Computed values

r2SCAN+U gives InV(PO$_{4}$)$_{2}$ (C2/m, monoclinic) an average volume per atom of 11.4 Å3/atom.